r²SCAN predicts that ZnMgLaSr (space group F-43m) has an average volume per atom of 30.6 Å³ per atom.
r2SCAN+U gives V2CrNaO7 (space group C2) an effective mass mn* for electrons 16° away from the a axis of 4.3 m0, an electron mass 16° off the ab-plane normal of 5.0 m0 and a conduction-band effective mass along b of 14 m0.
r2SCAN+U gives TlTi2F7 (space group Cmmm) an occupation n_6s per Tl atom of 1.9, an occupied Tl 6s band center relative to the valence band maximum of -3.76 eV, an occupation n_6p per Tl atom of 0.4, an occupied Tl 6p band center relative to the valence band maximum of -5.92 eV, an occupation n_3d per Ti atom of 1.9 and an occupied Ti 3d band center relative to the valence band maximum of -3.45 eV.
r2SCAN+rVV10 predicts that C12H23NO6 (space group P1) has a splitting of the top two valence bands of 0.22 eV.
r²SCAN predicts that TiLaSbO6 (space group Pna2_1) has an occupation n_5s per Sb atom of 0.7, an occupied Sb 5s band center relative to the valence band maximum of -7.55 eV, an occupation n_5p per Sb atom of 1.0, an occupied Sb 5p band center relative to the valence band maximum of -4.44 eV, an occupation n_2p per O atom of 4.9 and an occupied O 2p band center relative to the valence band maximum of -1.99 eV.
r²SCAN predicts that GaTiSc2N (space group P4/mmm) (remark: metallic, and in good metals electrons carry most of the heat) has a Pugh's ductility index (B/G) of 1.43, a longitudinal acoustic velocity of 7.29 km s⁻¹, a vt of 4.39 km s⁻¹, a Debye-averaged speed of sound of 4.85 km s⁻¹, a T_Debye of 576 K and a theoretical minimum κL of 1.4 W m-1 K-1.
r2SCAN+U predicts that CrFeMg30O32 (space group Pmmm) has a m*h,∥c of 13 m0 and a mh* along b of 49 m0.
r²SCAN gives Pt2RhGa (space group Fmmm) a ρλ product along the least favorable axis of 17.2 ×10⁻¹⁶ Ω m².